First-principles data

According to DFT-HSE06, Ca4SeSF4 [#65] has a mean interatomic distance between sulfur and its 20 nearest neighbouring atoms of 3.442 Å.